Computed values

We ran r²SCAN with semicore states on an O atom (bonded to 3 In and 1 Zn at 2.04 to 2.55 Å) in reduced-density amorphous InGaZnO$_{4}$ (ρ = 5.53 g cm⁻³) (defect-free, quenched sample 8) (remark: such values missed their lab check; a learned potential made the glass) and found that its NQCC C_Q for ¹⁷O is 2.63 MHz.